Computed values

Li1 Lu1 Te2 in R-3m / r2SCAN / hole effective mass mh* harmonically averaged over directions 0.343 m₀
Rb2TeCl2Br4 in I4/m / PBEsol / hole effective mass mh* harmonically averaged over directions 1.270 m₀
Cd1 Mg1 Te3 Zn1 in Cm / r2SCAN / hole effective mass mh* harmonically averaged over directions 0.336 m₀
Hg2SeS in P21/m / r2SCAN+D3(BJ) (remark: doubtful) / hole effective mass mh* harmonically averaged over directions 0.736 m₀
ordered IrI0.5Br2.5 in P1 / HSE06 / hole effective mass mh* harmonically averaged over directions 1.709 m₀
Cd3 Mg1 Se1 Te3 in P3m1 / LDA / hole effective mass mh* harmonically averaged over directions 0.199 m₀
Hf1 S1 Se1 in C2/m, two-dimensional crystal, 5 layers / LDA / hole effective mass mh* harmonically averaged over directions 0.184 m₀
Ca3MgNb2N6 in P1 / PBEsol / hole effective mass mh* harmonically averaged over directions 0.628 m₀ / G_VRH 47.23 GPa / Young's modulus (Voigt–Reuss–Hill average) 124.2 GPa / maximum zone-centre phonon frequency ω_max of the modelled cell 775.2 cm^-1 / mixing energy relative to Ca2NbN3 and Mg2NbN3 in the C2/c structure 24.71 meV/atom / νH 0.315
NaLiZnO2 in C2/m / LDA (remark: doubtful) / hole effective mass mh* harmonically averaged over directions 0.924 m₀
Cd1 Se2 Te2 Zn3 in Cm / r2SCAN / hole effective mass mh* harmonically averaged over directions 0.282 m₀
As1 Cu1 O1 Sr2 in P21/m / SOGGA11 / hole effective mass mh* harmonically averaged over directions 0.283 m₀
Al3 B1 Ga1 P5 in Cm / r2SCAN / hole effective mass mh* harmonically averaged over directions 0.306 m₀ / G_VRH 61.83 GPa / Young's modulus (Voigt–Reuss–Hill average) 153.3 GPa / mixing energy relative to Al3B2P5 and Al3Ga2P5 in the Imm2 structure 18.89 meV/atom / νH 0.240 / empirically predicted hardness HV 9.336 GPa
Cd1 Cs1 Rb1 Sn1 Te4 in I222 / PBEsol / hole effective mass mh* harmonically averaged over directions 0.498 m₀ / mixing energy relative to Rb2CdSnTe4 and Cs2CdSnTe4 in the I-42m structure 3.121 meV/atom
Ge1 Li2 Ra1 Se3 Te1 in Cm / PBEsol / hole effective mass mh* harmonically averaged over directions 0.686 m₀ / mixing energy relative to Li2RaGeSe4 and Li2RaGeTe4 in the I-42m structure 9.191 meV/atom
Bi2SSeTe in C2/m / r2SCAN+D3(BJ) / hole effective mass mh* harmonically averaged over directions 0.187 m₀
BaSb2B2O7 in R32 / PBEsol+D3(BJ) / hole effective mass mh* harmonically averaged over directions 1.068 m₀
ordered Al0.125In0.875Se in Cm / r2SCAN+D3(BJ) / hole effective mass mh* harmonically averaged over directions 0.270 m₀ / mixing energy relative to InSe and AlSe in the P63/mmc structure 2.876 meV/atom
Y3In3Se2S4 in P1 / LDA / hole effective mass mh* harmonically averaged over directions 0.297 m₀
Al1 Mg1 Nb1 Ru1 in F-43m / r2SCAN (remark: doubtful) / hole effective mass mh* harmonically averaged over directions 0.354 m₀
ordered Sn0.5Ge0.5Se in P21/c / rVV10 / hole effective mass mh* harmonically averaged over directions 0.376 m₀
As4 Co1 P4 Rh3 in P1 / PBEsol / hole effective mass mh* harmonically averaged over directions 0.233 m₀ / median optical excitation energy 2.706 eV / mixing energy relative to RhAsP and CoAsP in the P21/c structure 15.25 meV/atom
ordered Si0.25Ge0.75S2 in I-42m / rev-vdW-DF2 / hole effective mass mh* harmonically averaged over directions 1.132 m₀ / G_VRH 18.14 GPa / Young's modulus (Voigt–Reuss–Hill average) 46.03 GPa / maximum zone-centre phonon frequency ω_max of the modelled cell 558.9 cm^-1 / mixing energy relative to GeS2 and SiS2 in the P42/nmc structure 0.017 meV/atom / νH 0.269
Ge2 O8 Sn1 Ti1 in Immm / r2SCAN / hole effective mass mh* harmonically averaged over directions 1.533 m₀ / mixing energy relative to SnGeO4 and TiGeO4 in the Cmmm structure 16.71 meV/atom
scandium sesquitelluride in P21/m / revTPSS / hole effective mass mh* harmonically averaged over directions 0.222 m₀